Calculated properties

r²SCAN shifted to the HSE06 gap predicts that CsAsBrF3 (space group No. 2) has an index of refraction at 52° to the a-axis for a wavelength of 589 nm of 1.61, an index of refraction at 38° to the a-axis for a wavelength of 589 nm of 1.76 and a RI at 589 nm (vibration direction 32° from b) of 1.78. r2SCAN gives SnGa2Sr3Si (space group No. 44) an average Bader volume of Sr of 21.8 Å^3, an average Bader volume of Ga of 26.8 Å^3, an average Bader volume of Sn of 44.2 Å^3 and an average Bader volume of Si of 39.3 Å^3.